Calculated properties

formula	system	theory	remark	result
α-cristobalite SiO2(101) with 4.9 single silanols per nm²	band of the rock of CH3 bonded to Al (mixed with the motion of the slab's own bonds; antisymmetric Al-O stretch of O bonded to two Al and C; the lower in wavenumber of 2 such; 6 modes per cell) at the reacting site after the step O-SiMe3* + [AlMe2(OiPr)]2 → O-Al2Me3(OiPr)2* + SiMe4 (earlier: SiMe3(NMe2) binds at O-H and loses NMe2 as HNMe2), 1.6 nm² cell	PBEsol	not checked against measurements; the product may have lower forms; less sure, as it couples to atoms that were held	infrared intensity (per cell, field normal to the surface) 24 km/mol
amorphous Si$_{3}$N$_{4}$ slab bearing 4.3 NH$_{2}$ and 4.3 NH per square nanometer of surface	band of the scissor of NH2 bonded to Si (2 modes per cell) at the reacting site after the step N-H* + Hf(NMe2)4 → N-Hf(NMe2)3* + HNMe2, 1.2 nm² cell	r2SCAN+rVV10	not checked against measurements; one small patch, and a learned potential made the glass; the product may have lower forms	infrared intensity (per cell, field normal to the surface) 17 km/mol
bare Ir(111)	band of the rock of CH2 bonded to C and Ir (mixed with the rock of CH3 bonded to C; 2 modes per cell) at the reacting site after the step ZnEt* → Zn* + Et* (earlier: ZnEt2 dissociates at its bond to Et), 1.0 nm² cell	PBEsol	not checked against measurements; the product may have lower forms	infrared intensity (per cell, field normal to the surface) 0.0 km/mol
clean (0001) surface of ruthenium	band of the skeletal bend at N bonded to two C, Ru and Ti (2 modes per cell) at the reacting site after the step Ti(NMe2)4 → Ti(NMe2)3* + NMe2*, 1.0 nm² cell	rev-vdW-DF2	not checked against measurements; the product may have lower forms	infrared intensity (per cell, field normal to the surface) 0.7 km/mol
clean (110) surface of molybdenum	band of the C-H stretch of CH bonded to two C and Co (the higher in wavenumber of 2 such; 3 modes per cell) at the reacting site after the step CoCp(CO)2 → Co(C5H5)(CO)* + CO*, 1.1 nm² cell	PBEsol	not checked against measurements; the product may have lower forms	infrared intensity (per cell, field normal to the surface) 0.4 km/mol
OH-terminated monoclinic ZrO$_{2}$(001) (7.5 bridging OH nm⁻²)	band of the symmetric Si-C stretch of CH3 bonded to Si (one mode per cell) at the reacting site after the step O-H* + SiMe3(NMe2) → O-SiMe3* + HNMe2, 1.1 nm² cell	r2SCAN+rVV10	not checked against measurements; the product may have lower forms	infrared intensity (per cell, field normal to the surface) 0.5 km/mol
hydroxylated hexagonal La$_{2}$O$_{3}$(0001) at a coverage of 10.0 OH per nm²	band of the bend of OH bonded to three La (the 3rd highest in wavenumber of 4 such; 3 modes per cell) at the reacting site after the step O-H* + O-HfCl3* → (O)2HfCl2* + HCl (earlier: HfCl4 binds at O-H and loses Cl as HCl), 1.2 nm² cell	PBEsol	not checked against measurements; one of several forms of this termination; the product may have lower forms; less sure, as it couples to atoms that were held; rough, from few k-points	infrared intensity (per cell, summed over both in-plane directions) 570 km/mol
otherwise H-covered Si(110)	band of the Si-H stretch of SiH bonded to three Si (one mode per cell) at the reacting site after the step Ge2H6(g) → Ge2H5* + H* (at two bonded surface atoms (bare Si and bare Si)), 1.3 nm² cell	rev-vdW-DF2	not checked against measurements; the product may have lower forms	infrared intensity (per cell, field normal to the surface) 7.6 km/mol
hydroxylated monoclinic HfO2(-111), with 2.3 terminal OH and 2.3 bridging OH per nm²	band of the antisymmetric N-C stretch of CH3 bonded to N (one mode per cell) at the reacting site after the step O-H* + SiMe2(NMe2)2 → O-SiMe2(NMe2)* + HNMe2, 1.3 nm² cell	PBEsol	not checked against measurements; the product may have lower forms	infrared intensity (per cell, field normal to the surface) 0.0 km/mol
amorphous InGaZnO$_{4}$ with a surface OH density of 6.9 nm⁻²	band of the O-H stretch of OH bonded to two Zn (one mode per cell) at the reacting site before the step O-H* + SiH3(NiPr2) → O-SiH3* + HNiPr2, 1.2 nm² cell	rev-vdW-DF2	not checked against measurements; one small patch, and a learned potential made the glass	infrared intensity (per cell, field normal to the surface) 19 km/mol
AlN(10-10) fully covered with Al–NH$_{2}$ and N–H groups (one adsorbate per top-layer Al or N)	band of the antisymmetric N-H stretch of hydrogen-bonded NH2 bonded to Al (one mode per cell) at the reacting site before the step N-H* + N-Hf(NH2)3* → (N)2Hf(NH2)2* + NH3 (earlier: HfCl4 binds at N-H and loses Cl as HCl, then NH3 replaces the grafted group's Cl with NH2, releasing HCl (three times)), 0.9 nm² cell	r2SCAN+rVV10	not checked against measurements	infrared intensity (per cell, field normal to the surface) 0.2 km/mol